Computed values

Hf5 S1 Ta1 Te2 in Amm2 by PBE => net magnetization 0.00 μ_B/atom
O2 Sb2 Se3 Sr2 in C2/m by r2SCAN => net magnetization 0.00 μ_B/atom
N1 O1 U1 in P4_2/mmc by HSE06 => theoretical direct gap E_g^dir 1.65 eV
B1 H6 Sc1 in Ibam by r2SCAN+D4 => average volume per atom 7.1 Å³ per atom
Au1 Cs2 F6 Na1 in I4/mmm by r2SCAN+rVV10 => net magnetization 0.00 μ_B/atom
N2 S1 Th2 in P-3m1 by PBE => density 8.96 g/cc, E_compound − E_competing phases -277 meV per atom, energy of cohesion 7.23 eV atom⁻¹; vs measured: density 9.04 g/cm³ (Ce2O2S type, X-ray density, X-ray diffraction)
Cr1 Li1 O5 V3 in P2_1/m by r2SCAN+U => net magnetization 0.00 μ_B/atom
O4 Pa1 Y1 in I4_1/amd by r2SCAN+rVV10 => average volume per atom 12.8 Å³ per atom
Mg4 Ni6 Zr5 in Amm2 by PBEsol, at 300 K with vibrations => vibrationally corrected PBEsol equilibrium volume at room temperature 16.84 Å³ per atom
Cr2 Li1 Na1 S4 in Imma by r2SCAN => maximum magnetic moment on an individual atom 2.87 Bohr magnetons, magnetic polarization J 0.52 T
Cr3 K2 O8 Sb1 in C2/m, double counting: following, kelvin: 600 by PBEsol+DMFT at 600 K => magnetic-ion character at the poorer band edge in DMFT, set to 0 if gapless or if a wide band determines the gap 81 %
Hf1 Si1 in Pm-3m by r2SCAN => theoretical energy gap 0.00 eV